r2SCAN+rVV10 run on Mn₃Rh₂Se₈ (C2/m, monoclinic), iridium substituting for rhodium, 1 in 4 (remark: not the ground state) finished: DOS within ~0.4 eV of EF = 0.274 states/eV per atom, spin polarisation in the vicinity of the Fermi level = 51.36 %, M_tot per cell = 22 Bohr magnetons, highest spin magnetic moment among all atomic sites = 4.471 Bohr magnetons
AM05 run on Rh₃In₂S₂ (R3̄m, rhombohedral) finished: DOS within ~0.4 eV of EF = 0.436 states/eV per atom
SOGGA run on ζ′-Au₅Sn, indium substituting for gold (next to 10 Au and 2 Sn), 1 in 20 (remark: doubtful) finished: DOS within ~0.4 eV of EF = 0.256 states/eV per atom
MVS run on Ta₃NbMoS₁₀ (Cm, monoclinic), phosphorus substituting for sulfur (site 7 of 10), 1 in 30 (remark: doubtful: the average over energy may be far from the value at the Fermi level itself, and can even change the other way) finished: DOS within ~0.4 eV of EF = 0.501 states/eV per atom
HSE run on HfZr₅Al₆ (C2/m, monoclinic), middle pair finished: DOS within ~0.4 eV of EF = 0.516 states/eV per atom
GGA-PBEsol run on NbV₂Ga₂ (P4/mbm, tetragonal), neutral vacant gallium site, 30-atom cell finished: DOS within ~0.4 eV of EF = 0.799 states/eV per atom
HSE run on CaNiSb₂ (P4/nmm, tetragonal) finished: DOS within ~0.4 eV of EF = 0.422 states/eV per atom
MGGAC run on ZrMoSeTe3 (P3m1), neutral Mo vacancy, 24-atom cell finished: DOS within ~0.4 eV of EF = 0.539 states/eV per atom
r2SCAN+SOC run on Ti₃Pt (Pm3̄n, cubic), molybdenum substituting for titanium, 1 in 24 finished: DOS within ~0.4 eV of EF = 1.078 states/eV per atom
HSE run on niobium(II) sulfide (NbS) (P3m1, trigonal), boron substituting for sulfur, 1 in 18 finished: DOS within ~0.4 eV of EF = 0.457 states/eV per atom
HSEsol run on Sr₃Pd₃Si (P1̄, triclinic), neutral vacant strontium site (next to 5 Pd and 3 Si), 28-atom cell finished: DOS within ~0.4 eV of EF = 0.369 states/eV per atom
r2SCAN+SOC run on Nb₆WPd (I4/mmm, tetragonal) finished: DOS within ~0.4 eV of EF = 0.810 states/eV per atom
rev-vdW-DF2 run on ZrNiBi (Pmma, orthorhombic) finished: DOS within ~0.4 eV of EF = 0.703 states/eV per atom
HSE run on SrAg2Al3 (P6/mmm), Au substituting for Ag, 1 in 12 finished: DOS within ~0.4 eV of EF = 0.235 states/eV per atom
optB86b-vdW run on Pt₁₀GeSi₄ (C2/m, monoclinic), copper substituting for platinum (next to 1 Ge, 6 Pt and 3 Si), 10% Cu finished: DOS within ~0.4 eV of EF = 0.305 states/eV per atom
r2SCAN+SOC run on TiMoSi₃C₅ (P3m1, trigonal), niobium substituting for titanium, 1 in 4 finished: DOS within ~0.4 eV of EF = 0.346 states/eV per atom
optB88-vdW run on BaSr8Ca4 (I4/m) finished: DOS within ~0.4 eV of EF = 1.410 states/eV per atom
BEEF-vdW run on Ti5NbC3N3 (P3m1), P substituting for N (site 3 of 3), 1 in 12 finished: DOS within ~0.4 eV of EF = 0.355 states/eV per atom
GGA-PBEsol run on Sr2Pd3 (C2/c) finished: DOS within ~0.4 eV of EF = 0.322 states/eV per atom
GGA-PBEsol run on Ag₅CuSn₂ (Fmm2, orthorhombic) finished: DOS within ~0.4 eV of EF = 0.268 states/eV per atom
HSE06+D3(BJ) run on Mo₃VS₅Se₃ (P3m1, trigonal), neutral vacant molybdenum site (site 3 of 3), 36-atom cell (remark: doubtful: the cells may be in different spin or electronic states, so their differences needn't come from the stated change) finished: DOS within ~0.4 eV of EF = 0.136 states/eV per atom, spin polarisation in the vicinity of the Fermi level = -5.68 %, M_tot per cell = 3.737 Bohr magnetons
r²SCAN run on LaPdCuZn (R3m, rhombohedral), indium substituting for zinc, 1 in 8 finished: DOS within ~0.4 eV of EF = 0.578 states/eV per atom
mBEEF run on Mg4YPt2 (P42/mnm) finished: DOS within ~0.4 eV of EF = 0.518 states/eV per atom
HSE run on Zr6TiC7 (C2/m) finished: DOS within ~0.4 eV of EF = 0.112 states/eV per atom